First-principles data

- Sn₂Al₃PtCa₃ (P-62m, #189): r²SCAN states at the Fermi level 0.30 per eV per atom